{"compound": "diamond cubic Si", "space_group": "Fd-3m", "system": "interstitial Cu, charge 0, spin 1/2, about Td symmetry, nucleus: Si with 4 Si at 2.36 to 2.39 Å and 1 Cu at 2.71 Å, 2.71 Å from the atom with the most spin, mean of 6 alike", "method": "PBEsol on HSE06 geometries", "remark": "probably depends on the cell's size; the isotropic part lacks core polarization", "isotropic ²⁹Si hyperfine coupling a [MHz]": -21.0, "axial ²⁹Si hyperfine coupling b (A∥ = a + 2b) [MHz]": -0.07}